Compound; Space group; System; Theory; Remark; Result
K3WS4; I-43m; -; DFT-PBEsol; -; lowest optical-branch frequency at the BZ center (negative for an imaginary mode) 61.29 cm-1
trichromium dicarbide; R-3c; (0001) surface plane, thickness t = 4.5 Å; DFT (LDA); -; γ_surf 3.6 J m⁻²
Sc4SiSe3; I4/mmm; neutral Se vacancy (site 2 of 2), 32-atom cell; DFT-r2SCAN; -; near-Fermi-level density of states (DOS, window half-width ≈ 0.4 eV) 0.425 states/eV per atom
Al3PAsSb; P3m1; neutral P vacancy defect (site 2 of 2), 48 atoms per supercell, pure elements as reference; DFT-r2SCAN; -; ΔEf 4.4 eV
Ca2O2Cl3; C2/m; -; DFT-PBEsol; -; E_form -1.9 eV per atom
ScRhZn4; F-43m; W at the Sc position, 1/4 substitution; optB88-vdW; -; "total spin magnetic moment of the cell 2.935 μ_B; maximum local spin moment 1.345 μ_B"
CoMgIn3; Pm-3m; -; DFT-HSE06; -; calculated Eg 0.0 eV
Y3PtPd2In3; P-62m; (10-10) surface, 19.7 Å film; GAM; -; work function φ 3.3 eV
Zr6FeBi2; P31m; -; r²SCAN+SOC; -; near-Fermi-level density of states (DOS, window half-width ≈ 0.4 eV) 0.917 states/eV per atom
Sr4In2Ga; R-3m; (10-11) surface plane, thickness t = 9.5 Å; DFT-r2SCAN; -; work function φ 2.7 eV
ZrMn2B2; I4/mmm; -; DFT (LDA); -; magnetic moment 0.4 μB per atom
NiAuSn4; P21/c; (001) surface plane, thickness t = 13.2 Å; r²SCAN+rVV10; -; γ_surf 0.5 J m⁻²
Mo2IrNiGe2; P-4m2; (001) surface plane, thickness t = 12.6 Å; r²SCAN+rVV10; -; magnetic moment 0.3 μB per atom
UIr2; Fd-3m; La at the U position, 1/8 substitution; DFT-r2SCAN; doubtful; total spin magnetic moment of the cell 14.37 μ_B
L21 TaCo2Al; -; Na at the Ta position, 1/8 substitution; DFT-r2SCAN; -; "a-axis lattice constant 5.916 Å; avg. dopant–NN distance (8 neighbors) 2.662 Å; lattice volume change on a per-atom basis -0.232 %"
ZrSnS3Se; Cm; neutral Zr vacancy defect, 36 atoms per supercell, pure elements as reference; r²SCAN+D3(BJ); -; ΔEf 7.3 eV